trigonal Mg₂Pt₂TlHgSi₂ (P3m1), +2.4% biaxial strain in the (0001) plane, other dimensions held by PBE → mean distance to the nearest neighbour 2.711 Å, shortest distance from Tl to its first shell of neighbours 3.213 Å, longest distance from Tl to its first shell of neighbours 4.078 Å
monoclinic K₃GaS₃ (P2₁/c), on the lattice of K3GaSe3 by PBE → mean distance to the nearest neighbour 2.708 Å, mean distance from the S site to its first shell of neighbours 2.354 Å
orthorhombic ordered Cd₀.₅Zn₀.₅O (Pmc2₁), +2.25% biaxial strain in the (010) plane, other dimensions held by PBEsol → mean distance to the nearest neighbour 2.055 Å, shortest distance from Cd to its first shell of neighbours 2.211 Å, longest distance from Cd to its first shell of neighbours 2.250 Å
orthorhombic Cd₂MnO₄ (Fmmm), on the lattice of Pb2MnO4 by PBEsol → mean distance to the nearest neighbour 2.087 Å, mean distance from the Cd site to its 9 nearest neighbours 2.657 Å
hexagonal TiSe (P6₃/mmc), on the lattice of TiTe by PBE → mean distance to the nearest neighbour 2.793 Å, mean distance from the Se site to its 6 nearest neighbours 2.793 Å
tetragonal CaCu₂O₂ (I4₁/amd), +0.75% shear strain between [110] and [001] by PBE → mean distance to the nearest neighbour 1.941 Å
2H-WSSe (P6₃mc), +2% biaxial strain in the (0001) plane, other dimensions held by r2SCAN+D3(BJ) → mean distance to the nearest neighbour 2.464 Å, shortest distance from Se to its first shell of neighbours 2.538 Å, longest distance from Se to its first shell of neighbours 2.538 Å
trigonal ordered Hg₀.₅Zn₀.₅S (P3m1), +2.25% shear strain between [1-100] and [11-20] by PBEsol → mean distance to the nearest neighbour 2.393 Å, shortest distance from S to its first shell of neighbours 2.305 Å, longest distance from S to its first shell of neighbours 2.524 Å
hexagonal ordered Ta₀.₅Nb₀.₅N (P-6m2), -3.6% biaxial strain in the (0001) plane, other dimensions held by PBEsol → mean distance to the nearest neighbour 2.169 Å, shortest distance from Ta to its first shell of neighbours 2.169 Å, longest distance from Ta to its first shell of neighbours 2.169 Å
cubic ordered PbZr₀.₅Hf₀.₅O₃ (Fm-3m), on the lattice of Pb2ZrTiO6 by r2SCAN → mean distance to the nearest neighbour 2.185 Å, mean distance from the Hf site to its 6 nearest neighbours 2.015 Å
Mn6ZnGeC2 (P4/mmm), +6.75% shear strain between [100] and [001] by PBEsol → mean distance to the nearest neighbour 2.022 Å, shortest distance from Zn to its first shell of neighbours 2.625 Å, longest distance from Zn to its first shell of neighbours 2.861 Å
orthorhombic Ge₃TiO₈ (Immm), on the lattice of Ge3SiO8 by PBEsol → mean distance to the nearest neighbour 1.856 Å, mean distance from the Ti site to its 6 nearest neighbours 1.899 Å
GaAlP2 (P-4m2), +3% uniaxial strain along [100], other dimensions held by PBEsol → mean distance to the nearest neighbour 2.374 Å, shortest distance from P to its first shell of neighbours 2.374 Å, longest distance from P to its first shell of neighbours 2.397 Å
trigonal Gd₂O₃ (P-3m1), on the lattice of La2O3 by PBE → mean distance to the nearest neighbour 2.441 Å, mean distance from the Gd site to its 7 nearest neighbours 2.541 Å
cubic Cs₂PdF₆ (Fm-3m), on the lattice of Rb2PdF6 by PBEsol → mean distance to the nearest neighbour 2.171 Å, mean distance from the Cs site to its 12 nearest neighbours 3.034 Å
orthorhombic MnPtCo₂ (Cmm2), on the lattice of MnFeCo2 by PBE → mean distance to the nearest neighbour 2.381 Å, mean distance from the Pt site to its 8 nearest neighbours 2.503 Å
TcN (P63/mmc), +2.4% biaxial strain in the (0001) plane, other dimensions held by PBE → mean distance to the nearest neighbour 2.182 Å, shortest distance from Tc to its first shell of neighbours 2.182 Å, longest distance from Tc to its first shell of neighbours 2.182 Å
tetragonal Cd₂MgMoO₆ (I4/m), on the lattice of Sr2MgMoO6 by PBE → mean distance to the nearest neighbour 2.063 Å, mean distance from the Cd site to its 12 nearest neighbours 2.840 Å
antifluorite Rh₂P, on the lattice of Rh2As by r2SCAN → mean distance to the nearest neighbour 2.466 Å, mean distance from the P site to its 8 nearest neighbours 2.466 Å
rhombohedral Mn₂Ir₄HgGe (R-3m), on the lattice of Mn2Co4HgGe by PBE → mean distance to the nearest neighbour 2.460 Å, mean distance from the Ir site to its first shell of neighbours 2.660 Å
BaCaNb2O6 (P4/mmm), on the lattice of SrCaNb2O6 by PBEsol → mean distance to the nearest neighbour 2.151 Å, mean distance from the Ba site to its 12 nearest neighbours 2.867 Å
YSc3InN5 (Cm), +3.6% uniaxial strain along [010], other dimensions held by LDA → mean distance to the nearest neighbour 2.218 Å, shortest distance from In to its first shell of neighbours 2.295 Å, longest distance from In to its first shell of neighbours 2.413 Å
tetragonal Ba₂ZrSnO₆ (P4/mmm), on the lattice of Pb2ZrSnO6 by PBEsol → mean distance to the nearest neighbour 2.213 Å, mean distance from the Ba site to its 12 nearest neighbours 2.905 Å
4H-Ge (P6₃/mmc), +2.25% biaxial strain in the (0001) plane, other dimensions held by PBE → mean distance to the nearest neighbour 2.523 Å, shortest distance from Ge to its first shell of neighbours 2.509 Å, longest distance from Ge to its first shell of neighbours 2.540 Å